Simulation summary

At the rVV10 level, TaNiTe5 (space group Cmcm) shows an atomic volume of 27.8 Å3/atom.